Crystal	System	Method	Remark	Result
TiCpCl2 adsorbed on Si-terminated C54-TiSi2(111) precovered with 18.4 Si per nm²	1.36 nm² cell	rev-vdW-DF2	the surface itself rearranges; the layer rearranges into a lower form than its reference; an adsorbed state may be short-lived; the layer is metastable	net QTAIM charge on the adsorbate 0.07 e; work function change upon adsorption, ΔΦ -0.09 eV; largest harmonic frequency of the adsorbed species 3162 cm^-1
atomic fluorine on the bare Pt(111) surface	adsorbate density 0.94 nm^-2	r2SCAN+rVV10	the program warned about an electronic state	net atoms-in-molecules (Bader) charge on the adsorbate -0.57 e; adsorption-induced work function change 0.40 eV; magnitude of the net Hirshfeld spin moment on the adsorbate 0.00 μB
Si-terminated IrSi(011) slab (axes b < a < c) carrying adsorbed CHCHC	-	rev-vdW-DF2	-	net QTAIM charge on the adsorbate -0.86 e; ΔWF on adsorption, 1.57 nm² per adsorbate -0.26 eV; largest harmonic frequency of the adsorbed species 3063 cm^-1
AsH3 on clean CoSi2(111) with a Si-Co-Si trilayer termination	molecularly adsorbed at 0.91 per nm²	r2SCAN+rVV10	-	net atoms-in-molecules (Bader) charge on the adsorbate 0.19 e; adsorption-induced work function change -0.66 eV
CF2 adsorbed on amorphous HfO2 with 6.7 F per nm²	molecularly adsorbed at 0.84 per nm²	r2SCAN+rVV10	one small patch, and a learned potential made the glass; the surface is metastable, as it has a lower form; at best metastable, as a reacted form is lower in r2SCAN+rVV10; a bond of the surface opens	net atoms-in-molecules (Bader) charge on the adsorbate -0.10 e; vacuum energy level shift on adsorption 0.42 eV
NH(ads) on bare monoclinic-phase ZrO2(-111)	molecularly adsorbed at 0.75 per nm²	r2SCAN+rVV10	-	net atoms-in-molecules (Bader) charge on the adsorbate -0.39 e; vacuum energy level shift on adsorption -0.25 eV; magnitude of the net Hirshfeld spin moment on the adsorbate 0.00 μB
AlH(CH3) adsorbed on Al-terminated RuAl(100) precovered with 16.7 O per nm²	1.07 nm² cell	rev-vdW-DF2	the surface itself rearranges; the layer rearranges into a lower form than its reference; an adsorbed state may be short-lived	net QTAIM charge on the adsorbate 0.90 e; work function change upon adsorption, ΔΦ -0.34 eV; largest harmonic frequency of the adsorbed species 2997 cm^-1
Cp adsorbed on Sc/Si-terminated ScSi(010) (axes c < a < b)	-	rev-vdW-DF2	-	net QTAIM charge on the adsorbate -0.72 e; ΔWF on adsorption, 1.16 nm² per adsorbate 0.31 eV; largest harmonic frequency of the adsorbed species 3141 cm^-1
NH2 on NH-precovered Mo(110) (12.5 NH/nm²)	lateral cell area: 1.12 nm²	rev-vdW-DF2	-	net QTAIM charge on the adsorbate -0.49 e; work function change upon adsorption, ΔΦ -0.08 eV; largest harmonic frequency of the adsorbed species 3393 cm^-1
2,2,6,6-tetramethyl-3,5-heptanedione (enol) adsorbed on bare Ru(0001)	molecularly adsorbed at 0.63 per nm²	r2SCAN+rVV10	-	net atoms-in-molecules (Bader) charge on the adsorbate -0.77 e; adsorption-induced work function change -1.05 eV
ZnMe2 adsorbed on bare Ge(100), with buckled dimers (p(2×2))	molecularly adsorbed at 0.78 per nm²	r2SCAN+rVV10	at best metastable, as a reacted form is lower in r2SCAN+rVV10	net atoms-in-molecules (Bader) charge on the adsorbate 0.00 e; vacuum energy level shift on adsorption -0.23 eV
CO adsorbed on Rh(111) precovered with 4.0 N per nm²	1.01 nm² cell	rev-vdW-DF2	-	net QTAIM charge on the adsorbate -0.08 e; work function change upon adsorption, ΔΦ 0.08 eV; largest harmonic frequency of the adsorbed species 2010 cm^-1
Al(iPr-amd)(C2H5) adsorbed on Al/Co-terminated CoAl(110)	iPr-amd: N,N'-diisopropylacetamidinate	rev-vdW-DF2	-	net QTAIM charge on the adsorbate 0.40 e; ΔWF on adsorption, 1.6 nm² per adsorbate -1.00 eV; largest harmonic frequency of the adsorbed species 3037 cm^-1
Ti(NH2)F4 adsorbed on N/Ti-terminated TiN(100)	-	rev-vdW-DF2	-	net QTAIM charge on the adsorbate -1.07 e; ΔWF on adsorption, 1.07 nm² per adsorbate 1.30 eV; largest harmonic frequency of the adsorbed species 3450 cm^-1
NH2 adsorbed on AlN(0001), with NH2 on three in four of the top Al atoms and NH3 on the rest	molecularly adsorbed at 1.00 per nm²	r2SCAN+rVV10	the slab has an unscreened polarization field	net atoms-in-molecules (Bader) charge on the adsorbate -0.06 e; vacuum energy level shift on adsorption -0.09 eV; magnitude of the net Hirshfeld spin moment on the adsorbate 0.90 μB
Ir(cyclo[C(CHCH3)CHCHCHCH])(cod) adsorbed on Al/Ir-terminated IrAl(110)	cod: 1,5-cyclooctadiene	rev-vdW-DF2	-	net QTAIM charge on the adsorbate -1.42 e; ΔWF on adsorption, 1.79 nm² per adsorbate -0.88 eV; largest harmonic frequency of the adsorbed species 3050 cm^-1